crystal, symmetry, theory, calculated electronic band gap [eV]
FrAgAu2S2, C2/m, r²SCAN+rVV10, 1.79